Calculated properties

hexagonal AuFe2Cs2O3 (space group P63) / r²SCAN / computed least direct gap: 1.17 eV
tetragonal InTh (space group I41/amd) / r²SCAN / largest atomic moment: 0.11 μB / magnetisation: 0.06 T / size of the spin polarisation at Fermi level: 6 % / lead of parallel spins over the best other order: 15 meV per magnetic atom